When [TeCl<sub>3</sub>(OH)(H<sub>2</sub>O)](aq) (distorted square-pyramidal geometry, singlet state) is calculated with ωB97M-V/SMD//B3LYP-D4 with no outer waters, the min. Te-Cl Wiberg bond order (WBO) is 0.52, the max. WBI(Te–Cl) is 0.72, the WBI of the Te–O(hydroxide) bond is 0.79 and the Wiberg bond order between Te and coordinated water is 0.19.